Q: What does r2SCAN give for a (001) slab of tetragonal Mg2CdS3 (No. 139)?
A: The specific surface energy is 0.43 J/m².

Task: estimate the r2SCAN result for a (021) slab of orthorhombic W26C27 (No. 38).
Answer: specific surface energy 3.67 J/m²